DFT results

monoclinic Li2MnTeO6 [C2, #5], neutral V_O defect (site 2 of 3), 30-atom cell / r²SCAN / average outward relaxation of the first-neighbor shell around the defect: 0.265 Å
Zr12In3Ga [P4/mmm], neutral In-on-Zr antisite (site 2 of 5), 32-atom cell / r²SCAN / average outward relaxation of the first-neighbor shell around the defect: -0.033 Å / displacement d_max of the most displaced host atom: 0.074 Å
orthorhombic La2Ir3CuAl4 [C222, #21], neutral Cu_La defect, 30-atom cell / r²SCAN / average outward relaxation of the first-neighbor shell around the defect: -0.046 Å / displacement d_max of the most displaced host atom: 0.127 Å
hexagonal RuCo3 [P-6m2, #187], neutral V_Ru defect, 36-atom cell / r²SCAN / average outward relaxation of the first-neighbor shell around the defect: -0.040 Å / displacement d_max of the most displaced host atom: 0.056 Å